Calculations on the (11-20) face of RbTmO2 [R-3m] (d_slab = 3.4 Å) with HSE06 yield a maximum spin magnetic moment on a single atom of 1.955 Bohr magnetons.

With r²SCAN+D3(BJ), we obtain for an ultrathin sheet of DySI [Pmmn] (1 ML) (remark: not the ground state) a maximum spin magnetic moment on a single atom of 4.819 Bohr magnetons.

Calculations on the (1 0 0) face of KMnCl3 [P4/mbm] (d_slab = 10.3 Å) with SCAN+rVV10 (remark: not the ground state) yield a maximum spin magnetic moment on a single atom of 4.559 Bohr magnetons.

Calculations on Cs2LiMnH6 [P-3m1] with rSCAN yield a maximum spin magnetic moment on a single atom of 2.081 Bohr magnetons.

Calculations on Rh substituting for Ge in rutile GeO2 [P42/mnm] (1 in 8) with optB88-vdW (remark: doubtful: differences from other cells or methods may come from unequal k-meshes, smearings or other settings) yield a maximum spin magnetic moment on a single atom of 0.554 Bohr magnetons.

Calculations on Ta substituting for Sn (3-fold site) in Sn3O4 [P21/c] (1 in 12) with HSE06 (remark: doubtful: differences from other cells or methods may come from unequal k-meshes, smearings or other settings) yield a maximum spin magnetic moment on a single atom of 0.238 Bohr magnetons.

Calculations on Mg at the Li position in Li2BaAs2 [I4/mmm] (substituted fraction x = 1/18) with PBEsol yield a maximum spin magnetic moment on a single atom of 0.023 Bohr magnetons.

With PBEsol, we obtain for the (10-10) face of CsVI3 [P63/mmc] (d_slab = 13.8 Å) (remark: not the ground state) a maximum spin magnetic moment on a single atom of 2.693 Bohr magnetons.

With HSE06, we obtain for WMo2VTe8 [Pmm2] a maximum spin magnetic moment on a single atom of 1.760 Bohr magnetons.

Calculations on the (11-20) face of La2ZnCrO6 [R-3] (d_slab = 11.1 Å) with r²SCAN+rVV10 yield a maximum spin magnetic moment on a single atom of 2.476 Bohr magnetons.

With LDA, we obtain for KH2NiPO5 [Pmn21] a maximum spin magnetic moment on a single atom of 1.570 Bohr magnetons.

With PBEsol, we obtain for a neutral F vacancy (site 4 of 4) in TlCdZrF7 [Cmcm] (40-atom cell) (remark: doubtful: a label or description may not fit the structure that was computed) a maximum spin magnetic moment on a single atom of 0.153 Bohr magnetons.

Calculations on MgCrAlO4 spinel [Imma] with HSE06 yield a maximum spin magnetic moment on a single atom of 2.491 Bohr magnetons.

With r²SCAN+rVV10, we obtain for ZnCrPO5 [P-1] a maximum spin magnetic moment on a single atom of 2.473 Bohr magnetons.

With BEEF-vdW, we obtain for V2MoWO10 [P-4] (remark: doubtful) a maximum spin magnetic moment on a single atom of 0.929 Bohr magnetons.

Calculations on TbOCl [P4/nmm] with PBEsol yield a maximum spin magnetic moment on a single atom of 5.806 Bohr magnetons.

Calculations on the (1 0 0) face of Cs2NiBr5 [I4mm] (d_slab = 15.0 Å) with r²SCAN+rVV10 yield a maximum spin magnetic moment on a single atom of 0.926 Bohr magnetons.

Calculations on Re at the Ge position (site 1 of 3) in triclinic CaGe2O5 (substituted fraction x = 1/8) with HSE06 (remark: doubtful: two programs disagree under PBEsol) yield a maximum spin magnetic moment on a single atom of 1.720 Bohr magnetons.

Calculations on CaVO2 [C2/m] with SCAN+rVV10 yield a maximum spin magnetic moment on a single atom of 2.447 Bohr magnetons.

With HSE06, we obtain for SrCuO6I [P312] a maximum spin magnetic moment on a single atom of 1.012 Bohr magnetons.

With r2SCAN, we obtain for Sr3Gd4O9 [R3] a maximum spin magnetic moment on a single atom of 6.910 Bohr magnetons.

Calculations on K2NiO2 [I4/mmm] with OFR2 yield a maximum spin magnetic moment on a single atom of 1.232 Bohr magnetons.

With HSE06, we obtain for Fe substituting for Ta (next to 5 Se and 1 Te) in Ta2W2Se7Te [Pm] (1 in 4) a maximum spin magnetic moment on a single atom of 3.196 Bohr magnetons.

Calculations on the (100) surface of TlCuBiCl6 [C2] (3.5 Å film) with r2SCAN yield a maximum spin magnetic moment on a single atom of 0.555 Bohr magnetons.

With PBEsol, we obtain for Ba2NiB2O6 [C2/m] a maximum spin magnetic moment on a single atom of 1.606 Bohr magnetons.

With PBEsol, we obtain for the (101) surface of K2MnCl4Br2 [I4/mmm] (5.7 Å film) a maximum spin magnetic moment on a single atom of 2.832 Bohr magnetons.

Calculations on a neutral Hf vacancy defect (next to 3 C and 3 N) in CrHfCN [P3m1] (48 atoms per supercell) with r2SCAN yield a maximum spin magnetic moment on a single atom of 2.499 Bohr magnetons.

With PBEsol, we obtain for Ru at the Ag position in delafossite AgInO2 (substituted fraction x = 1/7) (remark: doubtful: differences from other cells or methods may come from unequal k-meshes, smearings or other settings) a maximum spin magnetic moment on a single atom of 1.716 Bohr magnetons.

Calculations on the (0 1 0) face of Rb2NaMnO4 [P21/m] (d_slab = 14.9 Å) with PBEsol yield a maximum spin magnetic moment on a single atom of 1.447 Bohr magnetons.

With HSE06+D3(BJ), we obtain for NaOsOCl4 [C2/m] (remark: doubtful) a maximum spin magnetic moment on a single atom of 0.699 Bohr magnetons.

With PBE0, we obtain for a neutral Ag vacancy defect in Rb2AgBr3 [Pnma] (48 atoms per supercell) a maximum spin magnetic moment on a single atom of 0.133 Bohr magnetons.

With PBEsol, we obtain for the (110) surface of TiMnIrGe [F-43m] (10.5 Å film) a maximum spin magnetic moment on a single atom of 2.817 Bohr magnetons.